Calculated properties

Hf2AlB2 (space group Cmmm, orthorhombic) by DFT (PBEsol) → density of states within about 0.2 eV of the Fermi energy 0.272 states/eV per atom
MnFePd3Ni3 (space group P4mm, tetragonal), under biaxial strain of -1% in the (001) plane by DFT-LDA → density of states within about 0.2 eV of the Fermi energy 0.744 states/eV per atom, spin polarization near the Fermi level -30.30 %, highest spin magnetic moment among all atomic sites 3.480 μB
AuC12, sheet by DFT (PBE) → density of states within about 0.2 eV of the Fermi energy 0.101 states/eV per atom
TaMo3C4 (space group Cmmm, orthorhombic) by DFT (PBEsol) → density of states within about 0.2 eV of the Fermi energy 0.548 states/eV per atom
Si4GeC3 (space group Cm, monoclinic), +1.5% uniaxial deformation along [010], cell otherwise fixed by DFT (PBE) → density of states within about 0.2 eV of the Fermi energy 0.114 states/eV per atom, applied uniaxial stress (σ > 0 for tension) 3.159 GPa
SiGa (space group Fm-3m, cubic) by SCAN → density of states within about 0.2 eV of the Fermi energy 0.399 states/eV per atom, average Fermi velocity 14.25 10⁵ m/s
SrZnAl2As (space group P3m1) by BLYP → density of states within about 0.2 eV of the Fermi energy 0.275 states/eV per atom
FeB-type TiSi (space group Pnma, orthorhombic) by WC → density of states within about 0.2 eV of the Fermi energy 0.312 states/eV per atom
rock-salt CdO by optB88-vdW (remark: doubtful) → density of states within about 0.2 eV of the Fermi energy 0.041 states/eV per atom
Pt2NiSi6 (space group P-3m1) by LAK → density of states within about 0.2 eV of the Fermi energy 0.277 states/eV per atom
Mo (space group Im-3m) by DFT (PBEsol) → density of states within about 0.2 eV of the Fermi energy 0.622 states/eV per atom, average Fermi velocity 7.976 10⁵ m/s, isotropic shear modulus μ (Hill approximation) 124.9 GPa, Hill-averaged Young's modulus 326.3 GPa, stiffness matrix element C11 494.1 GPa, stiffness matrix element C12 175.3 GPa; vs experiment: shear modulus = 117 GPa (297 K), Young's modulus = 324 GPa (wire), C11 = 460 GPa (bcc), C12 = 176 GPa (bcc)
LaPdIn2 (space group Cmmm) by revPBE → density of states within about 0.2 eV of the Fermi energy 0.597 states/eV per atom